Computed values

* Si₂C in I4̄m2, no. 119, neutral vacant silicon site (next to 2 C), 54-atom host supercell, Si-rich regime: HSE06 hybrid DFT (remark: doubtful: it includes the strain energy of another functional's geometry) E_f 0.31 eV